Computed values

Q: What does HSE06 give for Au2Ni(110) (I4/mmm) (6.0 Å film) (remark: doubtful: it includes the strain energy of another functional's geometry)?
A: The specific surface energy is 1.31 J/m^2.

Q: What does PBEsol give for InAg5Au4(100) (C2/m) (7.2 Å film)?
A: The specific surface energy is 1.18 J/m^2.